| formula | case | method | remark | result |
|---|---|---|---|---|
| reaction between surface-bound Ta(NH)Br5 and one hydrogen adatom to give Ta(NH)Br4 and HBr, both adsorbed, on the N-terminated (10-11) face of epsilon-phase TaN | - | RPBE//rev-vdW-DF2 | this method puts whole depositions too far uphill | reaction energy at infinite separation of the adsorbed species -0.11 eV |
| reaction Al(N(CH3)2)2(EtCp)* → Al(N(CH3)2)2* + (EtCp)* on Al/Ir-terminated IrAl(110) | - | r2SCAN+rVV10//rev-vdW-DF2 | this method puts whole depositions too far uphill | reaction energy at infinite separation of the adsorbed species -0.39 eV |
| surface reaction CH3CH2C* → CH3CHC* + H* on the Si-terminated PtSi(011) surface (axes b < a < c) | - | rev-vdW-DF2 | not checked against measurements; the surface itself rearranges | reaction energy at infinite separation of the adsorbed species -0.20 eV |
| reaction chain-C6* → 2 CCC* on Al-terminated γ-TiAl(110) | chain-C6: a chain of bare carbon atoms | rev-vdW-DF2 | not checked against measurements | reaction energy at infinite separation of the adsorbed species -0.53 eV |
| pristine Ru(0001) | reaction Hf(MeCp)2Me(OMe) → C14H19HfO* + H* (by C-H scission; Hf(MeCp)2Me(OMe) = methoxo(methyl)bis(methylcyclopentadienyl)hafnium) at a full inhibitor layer of (dimethylamino)trimethylsilane (bound by SiMe3(NMe2) → SiC5H14N* + ½ H2; 1.9 per nm²), surface cell area 1.57 nm² | rev-vdW-DF2//r2SCAN+rVV10 | not checked against measurements; the inhibitors move aside, over an unknown barrier | ΔE_rxn (separated reactants → adsorbed products) 0.08 eV |
| dissociation step *CH3CH2C(O)CCHCCHCH → *CH3CH2C(O)CCHC + *C2H2 on the (110) facet of Mo | - | rev-vdW-DF2 | not checked against measurements | reaction energy at infinite separation of the adsorbed species -0.58 eV |
| model SiOCH: methylated a-SiO2, 2.8 Si-CH3 nm⁻², 1.4 OH nm⁻² | reaction O-H* + HfCp(NMe2)3 → O-Hf(NMe2)3* + CpH (HfCp(NMe2)3 = (cyclopentadienyl)tris(dimethylamido)hafnium), surface cell area 1.45 nm² | r2SCAN+rVV10 | not checked against measurements; one patch of a glass that a learned potential made; the gaseous product is hardly bound there; the slab may have a lower form | ΔE_rxn (separated reactants → adsorbed products) -0.49 eV |
| the reaction SiF3N(CH3)2* → SiF2N(CH3)2* + F* on Ni/Si-terminated NiSi(111) | - | r2SCAN+rVV10//rev-vdW-DF2 | not checked against measurements | reaction energy at infinite separation of the adsorbed species -1.38 eV |
| conversion of H2O* and Cl* into HCl* and OH* over the silicon-terminated (10-11) facet of hexagonal MoSi2 | - | rev-vdW-DF2 | not checked against measurements | reaction energy at infinite separation of the adsorbed species 0.33 eV |
| the reaction Ti(CH3)Cl3* + Si* → Ti(CH3)Cl2* + SiCl* on Si-terminated C49-TiSi2(021) (axes a < c < b) | - | RPBE//rev-vdW-DF2 | this method puts whole depositions too far uphill; the surface itself rearranges | reaction energy at infinite separation of the adsorbed species -0.52 eV |
| amorphous Si2N2O surface model with NH2, OH and NH groups at respective areal densities of 1.7, 3.4 and 3.4 nm⁻² | reaction N-H* + MoF6 → N-MoF5* + HF, surface cell area 1.18 nm² | optB88-vdW//r2SCAN+rVV10 | not checked against measurements; its edge-sharing tetrahedra may be unusually reactive; one patch of a glass that a learned potential made; other bonds change too; the adsorbed by-product has given its proton to another atom; the slab has a lower form | ΔE_rxn (separated reactants → adsorbed products) -1.05 eV; energy of desorption of the volatile product 1.02 eV |
| the reaction AlH3F* → AlH3* + F* on Al-terminated Al3Ti(110) | - | r2SCAN+rVV10//rev-vdW-DF2 | this method puts whole depositions too far uphill | reaction energy at infinite separation of the adsorbed species 0.28 eV |
| amorphous TiSi2O6 | reaction Ti-O + H2O → Ti-OH + H-O of one molecule with one Ti-O bond, at one 1.8 Å bond picked as typical, with the attacked Ti bonded to 5 O, and the leaving O to 1 Si and 1 Ti at an angle of 123° to the bond | r2SCAN+rVV10 | this method missed its lab check on reaction energies; a learned potential made the glass; other bonds change too; the search is unsure in glasses with a metal; the attacked bond doesn't fully break | energy of reaction from the separated gas molecule and glass, negative when energetically favored -0.15 eV |
| a-Si3N4 with 4.3 NH2/nm² and 4.3 NH/nm² | reaction NH2* + Si(OH)(OtBu)3 → C12H27O4Si* + NH3 (Si(OH)(OtBu)3 = tris(tert-butoxy)(hydroxy)silane), surface cell area 1.16 nm² | ωB97M-V//r2SCAN+rVV10 | not checked against measurements; its edge-sharing tetrahedra may be unusually reactive; one patch of a glass that a learned potential made; the slab has a lower form | ΔE, separated reactants → separated products -1.70 eV; reaction energy from the separated reactants to the separated products, with the surface annealed -1.93 eV |
| Si(100)-(2×1), with one H on each dimer atom | reaction Si-H* + AcOH → Si-OAc* + H2 (AcOH = acetic acid), 1.18 nm² cell | rev-vdW-DF2//r2SCAN+rVV10 | not checked against measurements | ΔE_rxn (separated reactants → adsorbed products) -0.77 eV; ΔE, separated reactants → separated products -0.71 eV; energy of desorption of the volatile product 0.06 eV |
| CH2NH2* → CH2NH* + H* on Rh(111) | - | r2SCAN+rVV10//rev-vdW-DF2 | not checked against measurements; the slab's lower magnetic state isn't used | reaction energy at infinite separation of the adsorbed species -0.01 eV |
| CCCC(ads) → CCC(ads) + C(ads) on Si-terminated NiSi2(111) | - | RPBE//rev-vdW-DF2 | not checked against measurements; the surface itself rearranges | reaction energy at infinite separation of the adsorbed species 0.98 eV |
| reaction Ru(acac)2* → Ru(acac)* + acac* on Ru/Si-terminated CsCl-type RuSi(110) | acac: acetylacetonate | RPBE//rev-vdW-DF2 | this method puts whole depositions too far uphill | reaction energy at infinite separation of the adsorbed species -0.53 eV |
| pristine Ir(111) surface | reaction Co(C5H5)(CO)* → Co(C5H5)* + CO* (further dissociation; following CoCp(CO)2 → Co(C5H5)(CO)* + CO*; the grafted Co is bonded to three Ir of the surface), 1.02 nm² supercell | RPBE//r2SCAN+rVV10 | not checked against measurements; a structure isn't fully relaxed; its electronic state is in doubt; other bonds change too; the initial surface has a lower form | reaction energy -0.89 eV |
| H-covered Si(001)-2×1, with one P atom just under the site | reaction H* + H* → H2(g) (recombinative desorption) at neighbouring atoms of two dimers in one row (Si-H and Si-H), 2.36 nm² cell | HSE06-D3(BJ)//r2SCAN+rVV10 | not checked against measurements; its electronic state is in doubt | energy change of reaction, final state = separated products 1.27 eV; ΔE_rxn (adsorbed products, before desorption) 1.20 eV |
| reaction MoCpN* → MoN* + (Cp)* on Mo/N-terminated β-Mo2N(001) | - | RPBE//rev-vdW-DF2 | this method puts whole depositions too far uphill | reaction energy at infinite separation of the adsorbed species 1.23 eV |
| otherwise bare Si(001)-(2×1) | reaction CH3* + H* → CH4(g) (recombinative desorption) at the two atoms of one dimer (Ge-CH3 and Ge-H), 2.36 nm² supercell | HSE06-D3(BJ)//r2SCAN+rVV10 | not checked against measurements; other bonds change too; the surface rearranged as it relaxed | energy change of reaction, final state = separated products 0.98 eV; ΔE_rxn (adsorbed products, before desorption) 0.74 eV; energy required to desorb the gaseous product 0.24 eV |
| AlN(0001) with every outermost Al atom capped, 75% by NH2 and 25% by NH3 | reaction N-H* + Ru(tmm)(CO)3 → N-Ru(CO)3(tmm·H)* (with one of the surface's NH2 pulled off it and onto the Ru in the product's settled form, so that the unit has no bond to the surface; Ru(tmm)(CO)3 = tricarbonyl(trimethylenemethane)ruthenium), surface cell area 1.00 nm² | HSE06-D3(BJ)//r2SCAN+rVV10 | not checked against measurements; a product has no bond to the surface, and might desorb; other bonds change too; the polar slab has an unscreened field | reaction energy from the separated reactants to the adsorbed products, with the surface annealed 1.57 eV |
| otherwise H-covered 4H-SiC(000-1) | reaction Al(CH3)3(g) → Al(CH3)2* + CH3* (dissociative adsorption) at two neighbouring top atoms (bare C and bare C), 0.98 nm² cell | HSE06-D3(BJ)//r2SCAN+rVV10 | not checked against measurements | energy of reaction, from isolated reactants to product -4.53 eV |